{"formula": "NbTaCr2N2", "sg": "P4mm", "case": "on the lattice of NbWCr2N2", "xc": "GGA-PBE", "mean distance to the closest neighbouring atom [Å]": 2.075, "average distance from the Ta site to its 5 nearest neighbors [Å]": 2.173}
{"formula": "SnPbS2", "sg": "R-3m", "xc": "HSEsol", "remark": "doubtful: the step to a band edge, which was taken from another method's bands, may not hold here", "calculated band-gap energy [eV]": 0.00, "experiment": "SnPbS2 (Pnma): optical gap = 1.05 eV"}
{"formula": "Ge2Ru2Th", "sg": "I4/mmm", "case": "uniaxial [110] strain of +1.6%, laterally clamped", "xc": "PET-OMat-S (machine-learned potential)", "remark": "without LO-TO splitting", "highest phonon wavenumber at q = 0 (without LO–TO splitting) [cm^-1]": 271}
{"formula": "BeGaPt2", "sg": "Fm-3m", "xc": "optB88-vdW", "N(E) within ~0.2 eV of E_F [states/eV per atom]": 0.450, "avg. Fermi velocity v_F [10⁵ m/s]": 7.560}
{"formula": "GeNiSiTi", "sg": "Pmn21", "xc": "GGA-PBEsol", "calculated band-gap energy [eV]": 0.00}
{"formula": "BaGd", "sg": "Pm-3m", "case": "(001) in-plane biaxial strain of -2%", "xc": "DFT-LDA", "calculated band-gap energy [eV]": 0.00}
{"formula": "MgS2SeZn2", "sg": "P3m1", "case": "+3% biaxial strain parallel to (0001), zero out-of-plane strain", "xc": "PET-OMAD-S+D3(BJ) (machine-learned potential)", "ΔE vs. the undeformed cell [meV per atom]": 17.59, "average of the two in-plane principal stresses (tension taken as positive) [GPa]": 4.268}
{"formula": "Al3Co", "sg": "P4/mmm", "case": "uniaxially strained by -1.2% along [100]", "xc": "GGA-PBE", "N(E) within ~0.2 eV of E_F [states/eV per atom]": 0.441, "avg. Fermi velocity v_F [10⁵ m/s]": 5.832, "ΔE vs. the undeformed cell [meV per atom]": 1.256, "uniaxial stress (+ tensile, − compressive) [GPa]": -2.387}